DFT results

Zn₂AuRh (I4/mmm, tetragonal) by r2SCAN => average volume per atom 14.3 A^3/atom
ZrY₂Sb₂ (I4/mmm, tetragonal) by r2SCAN+rVV10 => average volume per atom 26.9 A^3/atom
double perovskite TbNaCs₂Cl₆ by r2SCAN => average volume per atom 31.1 A^3/atom
ZnPt₂Cs (Cmmm, orthorhombic) by PBE => average volume per atom 29.2 A^3/atom